First-principles data

| formula | symmetry | method | colour CIELAB (L*) | colour CIELAB (a*) | colour CIELAB (b*) | colour CIELAB (C*) |
|---|---|---|---|---|---|---|
| Bi₃As | #160 | r²SCAN+rVV10 | 89 | -2 | -2 | 3 |